Crystal, Space group, System, Theory, Remark, Result
AlN, -, "substitutional sulfur impurity at the nitrogen site adjacent to a substitutional beryllium impurity at the aluminum site (SN–BeAl), charge +1, Cs symmetry, local vibrational mode: the only one", HSE06 at r2SCAN's lattice, may lie within the host's longitudinal optical band, harmonic vibrational frequency 966 1/cm
"hydroxylated α-cristobalite SiO2(101) (single silanols, 4.9 OH/nm²)", -, "band of the bend of OH bonded to Si (the lower in wavenumber of 2 such; one mode per cell) at the reacting site after the step O-H* + SiMe2(NMe2)2 → O-SiMe2(NMe2)* + HNMe2, 1.6 nm² per periodic cell", r2SCAN+rVV10, such values missed their lab check in r2SCAN+rVV10; the product may have lower forms, harmonic frequency 1045 1/cm; harmonic vibrational frequency upon H-to-D isotopic substitution 795 1/cm
"Ru(0001) + 1/4 ML O (hcp hollows, 2×2)", -, "band of the scissor of CH2 bonded to C and two Ru (mixed with the antisymmetric deformation of CH3 bonded to C; one mode per cell) at the reacting site after the step ZnEt2 → ZnEt* + Et*, 1.0 nm² per periodic cell", rev-vdW-DF2, such values missed their lab check in r2SCAN+rVV10; the product may have lower forms, harmonic frequency 1372 1/cm
"hydroxylated monoclinic HfO2(001), with 7.6 bridging OH per nm²", -, "band of the antisymmetric Hf-O stretch of O bonded to three Hf (the 2nd highest in wavenumber of 3 such; one mode per cell) at the reacting site before the step O-H* + (O)2HfCl2* → (O)3HfCl* + HCl (earlier: HfCl4 binds at O-H and loses Cl as HCl, then the grafted group loses Cl as HCl to another O-H; one surface proton had also moved), 1.1 nm² cell", DFT (PBEsol), such values missed their lab check in r2SCAN+rVV10, harmonic frequency 630 1/cm
amorphous InGaZnO4 with 6.9 OH/nm², -, "band of the rock of SiH2 bonded to N and O (one mode per cell) at the reacting site before the step O-H* + O-SiH2(NEt2)* → (O)2SiH2* + HNEt2 (earlier: SiH2(NEt2)2 binds at O-H and loses NEt2 as HNEt2), 1.2 nm² per periodic cell", DFT (PBEsol), "such values missed their lab check in r2SCAN+rVV10; one small patch, and a learned potential made the glass", harmonic frequency 671 1/cm
GaN, -, "interstitial fluorine adjacent to a substitutional calcium impurity at the gallium site (F_i–Ca_Ga), charge -2, Cs symmetry, local vibrational mode: the highest of 8 found about its light atoms, mostly of atoms other than the defect's F", DFT (r2SCAN), further local modes may be missing, harmonic vibrational frequency 819 1/cm; mode wavenumber in the harmonic approximation (one N 2.40 Å from the defect's F labelled as ¹⁵N rather than ¹⁴N) 809 1/cm
A-type La2O3, -, "interstitial hydrogen adjacent to an oxygen-site vacancy (H_i–V_O), charge +1, at a 6-fold site of O, D3d symmetry, local vibrational mode: the highest of 2", HSE06 at r2SCAN's lattice, the H fills the vacancy, "ω_harm (70-site cell, 1 k-point) 776 1/cm"
2H-WS2, P63/mmc, "N on S's site, 2H polytype, at the measured lattice, charge 0, C3v symmetry, local vibrational mode: the 2nd highest of 3, 2-fold degenerate", RPBE, -, harmonic vibrational frequency 582 1/cm
bare Co(0001), -, "band of the bend of CH bonded to two C (mixed with the bend of CH bonded to two C and two Co; the highest in wavenumber of 3 such; one mode per cell) at the reacting site after the step aniline → NHPh* + H* (aniline dissociates at a bond to H), 0.8 nm² cell", DFT (PBEsol), such values missed their lab check in r2SCAN+rVV10; the product may have lower forms, harmonic frequency 945 1/cm
alpha-quartz GeO2, -, "substitutional silicon impurity at the germanium site adjacent to a substitutional fluorine impurity at the oxygen site (SiGe–FO), charge +1, C1 symmetry, local vibrational mode: the 2nd highest of 9", DFT (r2SCAN), "its lab check passed, but had no case like this; may lie within the host's longitudinal optical band", harmonic vibrational frequency 1034 1/cm; harmonic vibrational frequency with silicon-30 substituted for the defect's silicon-28 atom 1026 1/cm
diamond-cubic Ge, Fd-3m, "interstitial F next to interstitial F, at the measured lattice, charge 0, C2h symmetry, local vibrational mode: the highest of 4, shared by the defect's F and F", RPBE, the cell may be too small, "ω_harm (64-site cell, 1 k-point) 402 1/cm"
monoclinic Ga2O3, -, "substitutional calcium impurity at the gallium site adjacent to a substitutional beryllium impurity at the gallium site (CaGa–BeGa), charge 0, at a 6-fold site of Ga and a 4-fold site of Ga, C1 symmetry, local vibrational mode: the highest of 2", HSE06 at r2SCAN's lattice, "its lab check passed, but had no case like this", harmonic vibrational frequency 923 1/cm
MgO, Fm-3m, "B on Mg's site next to Sc on Mg's site, charge +1, Cs symmetry, local vibrational mode: the 2nd highest of 3", PBEsol at r2SCAN's lattice, "its lab check passed, but had no case like this", harmonic vibrational frequency 799 1/cm
amorphous Ta2O5 with 4.7 OH per nm², -, "band of the bend of OH bonded to Ta (the 3rd highest in wavenumber of 3 such; one mode per cell), 1.3 nm² cell", r2SCAN+rVV10, "such values missed their lab check in r2SCAN+rVV10; one small patch, and a learned potential made the glass; less sure, as it couples to atoms that were held", harmonic frequency 539 1/cm; harmonic vibrational frequency upon H-to-D isotopic substitution 415 1/cm
α-Al2O3, -, "substitutional beryllium impurity at the aluminum site (BeAl), charge +2, C3 symmetry, local vibrational mode: the only one, 2-fold degenerate", RPBE at r2SCAN's lattice, "its lab check passed, but had no case like this; the ground state's spin is unsure; may lie within the host's longitudinal optical band", harmonic vibrational frequency 914 1/cm
β-Si3N4(0001) with 6.0 NH2 and 6.0 NH per nm², -, "band of the bend of NH bonded to two Si (mixed with the antisymmetric Si-N stretch of NH bonded to two Si; the 2nd highest in wavenumber of 3 such; one mode per cell) at the reacting site after the step N-HfCl3* + NH3 → N-HfCl2(NH2)* + HCl (earlier: HfCl4 binds at N-H and loses Cl as HCl), 1.5 nm² cell", r2SCAN+rVV10, such values missed their lab check in r2SCAN+rVV10; the product may have lower forms, harmonic frequency 1152 1/cm; harmonic vibrational frequency upon H-to-D isotopic substitution 992 1/cm
Si(111) with a full monolayer of H in on-top sites, -, "band of the Hf-N stretch of N bonded to two C and Hf (mixed with the rock of CH3 bonded to C; 2 modes per cell) at the reacting site after the step Si-H* + Hf(NEtMe)4 → Si-Hf(NEtMe)3* + HNEtMe, 1.2 nm² per periodic cell", rev-vdW-DF2, the product may have lower forms, intensity-weighted mean harmonic frequency 567 1/cm
4H-SiC, -, "antisite silicon on the carbon sublattice adjacent to a substitutional scandium impurity at the silicon site (SiC–ScSi), 4H polytype, charge +3, Cs symmetry, local vibrational mode: the 3rd highest of 3, mostly of atoms other than the defect's Si, in a phonon gap", RPBE at r2SCAN's lattice, "its lab check passed, but had no case like this", harmonic vibrational frequency 639 1/cm
InP, -, "substitutional oxygen impurity at the phosphorus site adjacent to a substitutional oxygen impurity at the phosphorus site (OP–OP), charge +2, C2v symmetry, local vibrational mode: the 3rd highest of 6, shared by the defect's O and O", HSE06 at r2SCAN's lattice, the structure may be metastable in r2SCAN, "ω_harm (64-site cell, 1 k-point) 392 1/cm"
bare Ir(111) surface, -, "band of the rock of CH2 bonded to two C (mixed with the rock of CH3 bonded to C; the higher in wavenumber of 2 such; one mode per cell) at the reacting site after the step Ru(EtCp)2 → C14H17Ru* + H* (Ru(EtCp)2 dissociates at a C-H bond of an ethyl's CH3), 1.0 nm² per periodic cell", DFT (PBEsol), such values missed their lab check in r2SCAN+rVV10; the product may have lower forms, harmonic frequency 755 1/cm
GaAs, -, "substitutional nitrogen impurity at the arsenic site adjacent to antisite gallium on the arsenic sublattice (NAs–GaAs), charge -2, Cs symmetry, local vibrational mode: the 2nd highest of 3", DFT (r2SCAN), -, "harmonic vibrational frequency 451 1/cm; ω_harm (64-site cell, 1 k-point) 443 1/cm; harmonic frequency ω with nitrogen-15 substituted for the defect's nitrogen-14 atom 437 1/cm"
H-terminated diamond(111) (one H per surface C atom), -, "band of the C-H stretch of CH bonded to three C (the lower in wavenumber of 2 such; one mode per cell) at the reacting site after the step C-H* + Hf(NMe2)4 → C-Hf(NMe2)3* + HNMe2, 0.9 nm² per periodic cell", DFT (PBEsol), the product may have lower forms, harmonic frequency 2779 1/cm
bare Mo(110), -, "band of the symmetric W-C stretch of C bonded to O and W (mixed with the skeletal bend at C bonded to O and W; one mode per cell) at the reacting site after the step W(CO)6 → W(CO)5* + CO*, 1.1 nm² cell", rev-vdW-DF2, such values missed their lab check in r2SCAN+rVV10; the product may have lower forms, harmonic frequency 419 1/cm
zinc-blende SiGe, -, "substitutional phosphorus impurity at the germanium site adjacent to a substitutional boron impurity at the germanium site (PGe–BGe), an ordered alloy, charge 0, Cs symmetry, local vibrational mode: the highest of 10", PBEsol at r2SCAN's lattice, -, "ω_harm (64-site cell, 1 k-point) 621 1/cm"
cuprite (Cu2O), -, "interstitial hydrogen adjacent to a substitutional zinc impurity at the copper site (H_i–Zn_Cu), charge 0, C1 but nearly Cs symmetry, local vibrational mode: the 2nd highest of 3", DFT (r2SCAN), the structure may be metastable in r2SCAN, harmonic vibrational frequency 773 1/cm
bare Cu(110), -, "band of the antisymmetric deformation of CH3 bonded to N (4 modes per cell) at the reacting site after the step SiMe3(NMe2) → SiMe3* + NMe2*, 1.1 nm² cell", rev-vdW-DF2, such values missed their lab check in r2SCAN+rVV10; the product may have lower forms, intensity-weighted mean harmonic frequency 1443 1/cm
H-covered In0.5Ga0.5P(001)-2×2, -, "band of the bend of PH bonded to Ga, In and P (the lower in wavenumber of 2 such; one mode per cell) at the reacting site before the step Zn(CH3)2(g) + H* → ZnCH3* + CH4(g) (at a surface P atom; with one H on each dimer), 1.3 nm² cell", rev-vdW-DF2, -, harmonic frequency 569 1/cm